According to B3LYP-D4/C-PCM, the intermediate in the aqueous cleavage of the Ge-Ge bond of Ge(GeH3)2(OH)-GeH3 (a cluster model of germanium) by OH⁻ with N(CH3)4⁺ (3 further explicit waters, etchant at 1 mol/L, its parts already together, direct path with no adduct; at this point: with the bond broken and a new group on the center) has an interatomic distance r(Ge-Ge) for the bond to the departing group of 4.367 Å.
At the B3LYP-D4/C-PCM level, the third transition state in the aqueous cleavage of the Ge-Ge bond of GeH2-Ge on an edge of a ten-atom cage cut from germanium and capped with H, as on a (100) face (a cluster model of germanium) by F⁻ (3 further explicit waters, etchant at 1 mol/L, direct path with no adduct; at this point: Ge-F breaks and H transfer) shows an interatomic distance r(Ge-Ge) for the bond to the departing group of 4.037 Å and a magnitude of the imaginary vibrational frequency of 1447 cm^-1.
At the B3LYP-D4/C-PCM level, the first transition state in the aqueous cleavage of the Ge-Ge bond of Ge(GeH3)(OH)2-GeH3 (a cluster model of germanium) by HF (4 further explicit waters, etchant at 1 mol/L, associative path; at this point: Ge-F forms and 2 H transfers) shows an interatomic distance r(Ge-Ge) for the bond to the departing group of 2.441 Å, a magnitude of the imaginary vibrational frequency of 716 cm^-1, a length of the partially formed Ge-F bond of 2.509 Å and an angle of the bond being formed to the leaving-group bond of 80 °.
According to B3LYP-D4/C-PCM, the second transition state in the aqueous oxidation of the Ge-Ge bond of GeH(OH)2-GeH3 (a cluster model of germanium) by H2SO5 (3 further explicit waters, etchant at 1 mol/L, its parts already together, multistep oxidation; at this point: H transfer) has an interatomic distance r(Ge-Ge) for the bond to the departing group of 2.438 Å and a magnitude of the imaginary vibrational frequency of 322 cm^-1.
According to B3LYP-D4/C-PCM, the second intermediate in the aqueous oxidation of the Ge-Ge bond of GeH(GeH3)(OH)-GeH3 (a cluster model of germanium) by H2O2 with HCl (3 further explicit waters, etchant at 1 mol/L, its parts already together, multistep oxidation; at this point: adduct) has an interatomic distance r(Ge-Ge) for the bond to the departing group of 2.442 Å.
At the B3LYP-D4/C-PCM level, the intermediate in the aqueous oxidation of the Ge-Ge bond of Ge(OGeH3)(GeH3)2-GeH3 (a cluster model of germanium under its native oxide) by peracetic acid (3 further explicit waters, etchant at 1 mol/L, multistep oxidation; at this point: adduct) shows an interatomic distance r(Ge-Ge) for the bond to the departing group of 2.451 Å.
At the B3LYP-D4/C-PCM level, the third transition state in the aqueous cleavage of the Ge-Ge bond of Ge(OH)2F-GeH3 (a cluster model of germanium) by OH⁻ (3 further explicit waters, etchant at 1 mol/L, associative path; at this point: Ge-O forms) shows an interatomic distance r(Ge-Ge) for the bond to the departing group of 4.472 Å, a magnitude of the imaginary vibrational frequency of 74 cm^-1, a length of the partially formed Ge-O bond of 2.848 Å and an angle of the bond being formed to the leaving-group bond of 52 °.